Calculated properties

## In₃Te₄ (space group Fd3̄m), neutral Te-on-In antisite defect (6-fold site), 28-atom cell
DFT (PBE) results
density of states N(E) averaged over approximately EF ± 0.4 eV: 0.410 states/eV per atom

## Y₃TiO₆ (space group R3)
DFT (PBEsol) results
remark: doubtful
density of states N(E) averaged over approximately EF ± 0.4 eV: 0.357 states/eV per atom

## Al₅N₂P₂As (space group R3m)
AM05 results
density of states N(E) averaged over approximately EF ± 0.4 eV: 0.070 states/eV per atom

## SnSi₂ (space group P3m1), neutral Si-on-Sn antisite defect (site 2 of 4), 36-atom cell
rSCAN results
density of states N(E) averaged over approximately EF ± 0.4 eV: 0.065 states/eV per atom

## NbW2MoSe8 (space group Pmm2)
DFT (PBE) results
density of states N(E) averaged over approximately EF ± 0.4 eV: 0.266 states/eV per atom

## Al₄N₃P (space group P3m1), C dopant on a N site (site 3 of 3), 16.7% C
rSCAN results
density of states N(E) averaged over approximately EF ± 0.4 eV: 0.101 states/eV per atom

## ordered W₀.₇₅Mo₀.₂₅Si₂ (space group Cmmm), neutral W vacancy (site 1 of 2), 36-atom cell
DFT (PBE) results
density of states N(E) averaged over approximately EF ± 0.4 eV: 0.135 states/eV per atom

## Ge3Si3C2 (space group R3m), As substituting for Si (next to 3 C and 1 Si), 1 in 12
DFT (PBE) results
density of states N(E) averaged over approximately EF ± 0.4 eV: 0.132 states/eV per atom

## KNb₄O₅F (space group P4/mmm), C dopant on an O site (4-fold site), 1 in 15
DFT (PBEsol) results
density of states N(E) averaged over approximately EF ± 0.4 eV: 0.329 states/eV per atom

## CoNi₂Si₆ (space group P3̄m1), Fe dopant on a Ni site, 25% Fe
DFT (PBEsol) results
density of states N(E) averaged over approximately EF ± 0.4 eV: 0.272 states/eV per atom

## WZrTe4 (space group Pmn21)
optB88-vdW results
density of states N(E) averaged over approximately EF ± 0.4 eV: 0.522 states/eV per atom

## Ru2Cu3Al5 (space group C2/m)
DFT (PBEsol) results
density of states N(E) averaged over approximately EF ± 0.4 eV: 0.336 states/eV per atom

## Re₂MoO₉ (space group Cmmm)
vdW-DF-cx results
density of states N(E) averaged over approximately EF ± 0.4 eV: 0.310 states/eV per atom

## RuO2 (space group P42/mnm), F substituting for O, 12.5% F
DFT (PBE) results
density of states N(E) averaged over approximately EF ± 0.4 eV: 0.568 states/eV per atom

## LiAu3 (space group Fmmm)
WC results
density of states N(E) averaged over approximately EF ± 0.4 eV: 0.225 states/eV per atom

## IrTe2 (space group C2/m)
rSCAN results
density of states N(E) averaged over approximately EF ± 0.4 eV: 0.244 states/eV per atom

## TaNbAsP (space group Imm2)
r²SCAN+rVV10 results
density of states N(E) averaged over approximately EF ± 0.4 eV: 0.208 states/eV per atom

## magnesium silicon arsenide (MgSiAs₂) (space group R3̄m), neutral interstitial Li, 52-atom cell
DFT (PBEsol) results
density of states N(E) averaged over approximately EF ± 0.4 eV: 0.366 states/eV per atom

## Ti₂CuAl (space group P4/mmm)
DFT (LDA) results
density of states N(E) averaged over approximately EF ± 0.4 eV: 0.998 states/eV per atom

## calcium pernitride (CaN₂) (space group I4/mmm)
DFT (r2SCAN) results
density of states N(E) averaged over approximately EF ± 0.4 eV: 0.454 states/eV per atom

## A15 niobium-three-tin (space group Pm3̄n)
DFT (LDA) results
remark: doubtful
density of states N(E) averaged over approximately EF ± 0.4 eV: 1.104 states/eV per atom

## InMn₂AlGe₂ (space group P4mm), Si dopant on a Ge site (next to 1 Al, 4 In and 4 Mn), 25% Si
WC results
density of states N(E) averaged over approximately EF ± 0.4 eV: 0.540 states/eV per atom
spin polarization P close to the Fermi level: -21.23 %
total spin magnetic moment of the cell: 7.489 μ_B
maximum spin magnetic moment on a single atom: 1.887 μ_B

## Ta₄C₃ (space group R3m)
DFT (r2SCAN) results
density of states N(E) averaged over approximately EF ± 0.4 eV: 0.256 states/eV per atom

## Ta₂Pt₂S₅ClSe₂ (space group Cm), close pair
DFT (LDA) results
remark: doubtful: the cells may differ in a second way, such as a distortion that only some of them made, so their differences needn't come from the stated change
density of states N(E) averaged over approximately EF ± 0.4 eV: 0.376 states/eV per atom